[r2SCAN+rVV10] (101) facet of SiO2 (α-cristobalite) terminated by NH2 at an areal density of 4.9 nm⁻², band of the rock of CH2 bonded to C and N (mixed with the rock of CH3 bonded to C; rock of CH3 bonded to N; the higher in wavenumber of 2 such; one mode per cell) at the reacting site after the step N-H* + Hf(NEtMe)4 → N-Hf(NEtMe)3* + HNEtMe, cell covering 1.6 square nanometres (remark: not checked against measurements; one of several forms of this termination; the product may have lower forms): IIR per cell (E ⊥ surface) = 0.9 km/mol
[rev-vdW-DF2] pseudomorphic Ag on bare cubic TaN(100) (remark: the same calculation in r2SCAN+rVV10 missed its lab check on wetting; depends on the slab's thickness, as the crystal is unstable; a soft, vacancy-free slab, unlike the real crystal; the slab's layers can slide, which moves energies by 0.2 eV): film growth energy per atom for ML 1 with unstrained bulk metal as the reference (negative sign = wetting) = 0.38 eV, layer 2 addition energy per atom, relative to the equilibrium bulk metal = 0.05 eV, energy per unit area to cover the bare substrate with one monolayer taken from the bulk metal = 0.63 J m-2, Eb(1 ML) = (E_slab + N E_atom − EML/slab)/N = 2.39 eV
[PBEsol] Ru3 cluster adsorbed on the bare (100) surface of distorted cubic TaN, not reacted with the substrate (remark: the same calculation in r2SCAN+rVV10 missed its lab check; a soft, vacancy-free slab, unlike the real crystal): energy of the heaped or upright form less the flat-lying form = 1.35 eV
[r2SCAN] MgO (Fm-3m), Zn on Mg's site, in its lowest form at each charge (remark: not checked against measurements): relaxation volume in charge state +1 with the Fermi level at the valence band maximum = 1.0 Å3, ΔV_rel (q = +1, EF = EC) = 10.8 Å3
[dielectric-dependent range-separated hybrid r2SCAN] Ga on B's site in free-standing monolayer h-BN: thermodynamically stable charge state with the Fermi level at mid-gap = 0.00 e, maximum stable charge state = 0.00 e, lowest stable charge state = -1 e
[HSE06-D3//r2SCAN+rVV10] SiCl4 on Si0.5Ge0.5(100)-(2×1):Cl, one Cl on every dimer atom, undissociated, 0.82 molecules/nm² (remark: not checked against measurements; one random arrangement of the alloy): ΔE_ads (negative means binding) = -0.36 eV
[r2SCAN+rVV10] perovskite CaTiO3, (001) film clamped to the lattice of SrVO3, space group P21/m, pseudocubic axes a ≤ b (remark: not checked against measurements): a-axis length = 3.818 angstrom, cell parameter along the b axis = 3.818 angstrom, c lattice parameter = 3.805 angstrom, Vf.u. = 55.47 Å3, ⟨B–X–B⟩ angle (B = octahedral cation, X = bridging anion) = 154.4 deg, largest deviation of α, β or γ from 90° = 0.9 deg
[HSE06-D3//r2SCAN+rVV10] B2H6-adsorbed hydroxylated m-HfO2 (-111) surface, 2.3 bridging and 2.3 terminal OH groups/nm², undissociated, 0.76 molecules/nm² (remark: not checked against measurements; at best metastable, as a reacted form is lower in r2SCAN+rVV10): ΔE_ads (negative means binding) = -0.60 eV